First-principles data

PET-OMAD-S+D3(BJ) (machine-learned potential) predicts that Sb2SSeTe [R3m, #160] has a minimum optical phonon frequency ω_min at the Γ point (imaginary modes negative) of 57.73 cm-1.
PBE+D3(BJ) gives P2Se3 [P21/c, #14] a minimum optical phonon frequency ω_min at the Γ point (imaginary modes negative) of 19.48 cm-1, a mean clamped-ion dielectric constant of 10.60 and a n∞ (orientational average) of 3.255.
PBE predicts that LiGaAsCl [I212121, #24] (-1% biaxial strain in the (010) plane) has a minimum optical phonon frequency ω_min at the Γ point (imaginary modes negative) of 67.79 cm-1.
PBE gives GaSn [I-4m2, #119] a minimum optical phonon frequency ω_min at the Γ point (imaginary modes negative) of 28.39 cm-1.
PBE+SOC predicts that wurtzite CdO [P63mc, #186] has a minimum optical phonon frequency ω_min at the Γ point (imaginary modes negative) of 54.79 cm-1.
PBE+D3(BJ) gives ordered Zn0.25Cd0.75Se [I-42m, #121] (-2.4% uniaxial strain along [110]) a minimum optical phonon frequency ω_min at the Γ point (imaginary modes negative) of 29.69 cm-1.
LDA gives In3P2Sb [P3m1, #156] a minimum optical phonon frequency ω_min at the Γ point (imaginary modes negative) of 35.34 cm-1.
PBE predicts that rock-salt ZrN (+1.5% biaxial strain in the (001) plane) has a minimum optical phonon frequency ω_min at the Γ point (imaginary modes negative) of 436.4 cm-1.
PBE predicts that a freestanding sheet of BiSbSeTe2 has a minimum optical phonon frequency ω_min at the Γ point (imaginary modes negative) of 35.47 cm-1.
SevenNet-l3i5 (machine-learned potential) gives MnAg2Sn [Fm-3m, #225] a minimum optical phonon frequency ω_min at the Γ point (imaginary modes negative) of 62.80 cm-1.
PBEsol predicts that Ge5Si [P3m1] (at 1.5 GPa) has a minimum optical phonon frequency ω_min at the Γ point (imaginary modes negative) of 53.64 cm-1.
PBE gives Sr2TiSnO6 [P4/mmm, #123] (on the lattice of Ba2TiSnO6) a minimum optical phonon frequency ω_min at the Γ point (imaginary modes negative) of -296.2 cm-1, a mean clamped-ion dielectric constant of 5.176, a n∞ (orientational average) of 2.275 and a ne − no of 0.044.
PET-OMAD-S+D3(BJ) (machine-learned potential) gives CsKNiF6 [F-43m, #216] a minimum optical phonon frequency ω_min at the Γ point (imaginary modes negative) of 73.41 cm-1.
MACE-MPA-0 (machine-learned potential) predicts that ordered Si0.5Ge0.25Sn0.25 [P-4m2, #115] has a minimum optical phonon frequency ω_min at the Γ point (imaginary modes negative) of 89.38 cm-1.
PBE predicts that ordered Nb0.25Ta0.75O2 [P4/mmm, #123] has a minimum optical phonon frequency ω_min at the Γ point (imaginary modes negative) of -168.2 cm-1.
PET-MAD-S 1.6 (machine-learned potential) gives CSi5N8 [I-4, #82] a minimum optical phonon frequency ω_min at the Γ point (imaginary modes negative) of 283.1 cm-1.